Within r2SCAN+rVV10, Cs3SbBr6 (#84) is found to have an ab-plane effective electron mass of 1.4 mₑ and a m_e*[001] of 0.43 mₑ.
Within r2SCAN+rVV10, C16H14CoN4O2S2 (#2) is found to have an E_form of -0.1 eV atom⁻¹.
In experiments on MgTi2O5 (karrooite (pseudobrookite type), Cmcm), the bulk modulus is 158 GPa (disordered cations, K' fixed at 4, high-pressure X-ray diffraction). MgTi2O5 (Cmc21) was studied in r2SCAN, where its band gap pressure coefficient equals 6.0 meV/GPa, its calculated volume deformation potential of the band gap a_V equals -1.05 eV, its calculated dE_g^dir/d ln V equals -0.60 eV and its bulk modulus of elasticity equals 174 GPa.
Within r2SCAN, Sc4GaSbN (#63) is found to have a calculated SOC-corrected band gap of 0.00 eV.
Within r2SCAN, Mg3Ga (#139) is found to have a DOS at E_F of 0.37 per eV per atom.
sodium octafluorotantalate (Na3TaF8) (#15) was studied in r2SCAN, where its m*_DOS (electrons) equals 11 mₑ, its effective density of states in the conduction band at room temperature equals 9.1e+20 cm^-3, its spacing of the two lowest CBs equals 0.00 eV, its hole effective mass m_h* equals 22 mₑ, its effective hole mass for density of states calculations equals 17 mₑ and its N_V (300 K) equals 1.8e+21 cm^-3.
C12H16Br2N2Na2O7S2 (#5) was studied in r2SCAN+rVV10, where its stiffness matrix element C46 equals -1.1 GPa.
CrNi2Pd (#123) was studied in r2SCAN, where its site-resolved magnetic moment (Ni) equals 0.39 μ_B and its site-resolved magnetic moment (Pd) equals 0.07 μ_B.
Within r2SCAN, Ba2Pd2Ga (#71) is found to have a mean Bader charge on barium atoms of 1.13 e, a mean Bader charge on palladium atoms of -0.98 e and a mean Bader charge on gallium atoms of -0.29 e.
AgZn3 (#25) was studied in r2SCAN, where its bulk modulus K equals 101 GPa.
Within r2SCAN, La2Cu3Au (#69) is found to have a La 5d PDOS at E_F (states/eV/La atom) of 0.94, a La 4f PDOS at E_F (states/eV/La atom) of 0.12, a Cu 3d PDOS at E_F (states/eV/Cu atom) of 0.064 and an Au 5d PDOS at E_F (states/eV/Au atom) of 0.051.
Ti3Ni2Ru (P4/mmm) was studied in r2SCAN, where its NN Ti–Ni separation equals 2.59 Å and its NN Ti–Ru separation equals 2.64 Å.
Cs2Np2VSe6 (#12) was studied in r2SCAN+rVV10, where its E_form equals -1.5 eV atom⁻¹.
sarabauite CaSb10O10S6 was studied in r2SCAN, where its antimony 5s occupation number per atom equals 1.6, its centre of gravity of the occupied Sb 5s states with respect to the top of the valence band equals -7.27 eV, its antimony 5p occupation number per atom equals 1.7, its centre of gravity of the occupied Sb 5p states with respect to the top of the valence band equals -3.75 eV, its oxygen 2p occupation number per atom equals 5.0 and its centre of gravity of the occupied O 2p states with respect to the top of the valence band equals -3.93 eV.
K3Zn2F9 (#164) was studied in r2SCAN, where its DOS at E_F equals 0.35 per eV per atom.
La8Sb4AsTe3 (#166) was studied in r2SCAN+rVV10, where its NN La–As separation equals 3.16 Å, its NN La–Sb separation equals 3.20 Å and its NN La–Te separation equals 3.26 Å.
Within r2SCAN, paracelsian (barium aluminosilicate) is found to have a mean Bader basin volume V_Bader of Ba of 25.6 Å^3, a mean Bader basin volume V_Bader of Al of 3.5 Å^3, a mean Bader basin volume V_Bader of Si of 2.8 Å^3 and a mean Bader basin volume V_Bader of O of 18.3 Å^3.
Within r2SCAN+rVV10, CuZnSn2As4 (#82) is found to have an imaginary part of the interband dielectric function at 0.5 eV of 1.9, an imaginary part of the interband dielectric function at 0.75 eV of 6.4, an imaginary part of the interband dielectric function at 1 eV of 11, an imaginary part of the interband dielectric function at 1.25 eV of 5.6, an imaginary part of the interband dielectric function at 1.5 eV of 3.7 and an imaginary part of the interband dielectric function at 2 eV of 9.0.
C4H4N2S2 (#14) was studied in r2SCAN+rVV10, where its m_e* equals 7.60 mₑ.
Within r2SCAN+rVV10, Ra2GaGeN (#11) is found to have a m*_DOS (electrons) of 0.99 mₑ, an effective density of states in the conduction band at room temperature of 2.5e+19 cm^-3, a spacing of the two lowest CBs of 0.00 eV, a hole effective mass m_h* of 0.26 mₑ, an effective hole mass for density of states calculations of 1.2 mₑ and a N_V (300 K) of 3.2e+19 cm^-3.
Within r2SCAN + spin-orbit coupling, diaspore (aluminum oxyhydroxide) (#62) is found to have a valence-band spin splitting of 0.00 meV, an α (VB spin splitting) of 0.00 eV Å, a CB spin splitting of 0.00 meV and a spin-splitting coefficient α_CB of 0.00 eV Å.
Within r2SCAN+U, lithium vanadium oxyfluoride (Li2VO2F) (#12) is found to have an E above hull of 4 meV atom⁻¹ and a density ρ of 3.70 g/cm³.
Within r2SCAN, Pt2Sb (#36) is found to have a NN Pt–Sb separation of 2.65 Å.
Sr2PtAu3Sn4 (#115) was studied in r2SCAN, where its mean Bader basin volume V_Bader of Sr equals 20.2 Å^3, its mean Bader basin volume V_Bader of Pt equals 27.1 Å^3, its mean Bader basin volume V_Bader of Au equals 28.4 Å^3 and its mean Bader basin volume V_Bader of Sn equals 23.7 Å^3.